At the r2SCAN meta-GGA level, a neutral vacant La site in a sheet of LaTlI (calculated in a cell of 24 atoms) (remark: doubtful) shows a net spin moment of the cell of 0.998 μB and a largest spin moment on one atom of 0.121 μB.
According to r2SCAN+D3(BJ), Cu<sub>2</sub>VS<sub>4</sub> (space group P-42m, no. 111) has a volume of 20.2 Å³ per atom.
At the DFT (PBEsol) level, the (110) facet of ordered Sr<sub>0.5</sub>Ca<sub>1.5</sub>Ge (space group Pmc2<sub>1</sub>, no. 26) (8.5 Å thick) shows an ionization potential of 2.50 eV.
At the HSE06 hybrid DFT level, V<sub>3</sub>C (space group Pnma, no. 62) shows a density of states within about 0.4 eV of the Fermi level of 0.510 states/eV per atom.
At the DFT (PBEsol) level, a Pd-on-Al substitution in L12 Pt<sub>3</sub>Al (6.25% Pd-doped) shows a density of states within about 0.4 eV of the Fermi level of 0.660 states/eV per atom.
According to DFT (PBEsol), the (010) facet of ordered Sc<sub>0.25</sub>In<sub>0.25</sub>Al<sub>0.5</sub>N (space group C2/m, no. 12) (6.1 Å thick) has an ionization potential of 4.34 eV.
According to r2SCAN+SOC, AuCuSn<sub>2</sub> (space group R-3, no. 148) has a density of states within about 0.4 eV of the Fermi level of 0.333 states/eV per atom.
According to DFT (PBEsol), a Sc-on-La substitution in LaMnF<sub>5</sub> (space group C2/c, no. 15) (on 1 of 4 sublattice sites) (remark: not the ground state) has a net spin moment of the cell of 20 μB and a largest spin moment on one atom of 4.318 μB.